Computed values

* Cd4LaZn (Pmma, orthorhombic): vdW-DF2 average DOS within approximately ±0.4 eV of the Fermi level 0.434 states/eV per atom
* Ca3Ag2F8(100) surface (P2/m, monoclinic), 13.3 Å thin film: vdW-DF3-opt1 ionisation energy 5.92 eV
* WTlOBr4 (C2/m, monoclinic): r2SCAN+rVV10 cell length a 12.99 Å, b-axis lattice constant 3.794 Å, unit-cell parameter c 7.782 Å, crystal density 6.600 g/cm3, mean nearest-neighbour distance 2.453 Å, mean nearest-neighbour (NN) distance of thallium for a coordination number of 8 3.340 Å
* In4Se3S (P-3m1), neutral S vacancy, 48-atom cell, from the pure elements: SevenNet-l3i5+D3(BJ) (machine-learned potential) defect formation enthalpy ΔH_f 2.12 eV
* Zr4GaSi, (101) film, about 8 Å thick (on the ordered crystal's own axes), with Cd for the outermost Ga: r2SCAN workfunction 3.64 eV
* α-polonium(311) surface, 5.0 Å thin film: r2SCAN+D3(BJ) workfunction 4.87 eV
* In2SeS, two-dimensional crystal: LDA ionisation energy 6.31 eV
* ZrMn2B2(100) surface (I4/mmm, tetragonal), 6.7 Å thin film: HISS (remark: doubtful: it includes the strain energy of another functional's geometry) γ_surf 1.73 J/m²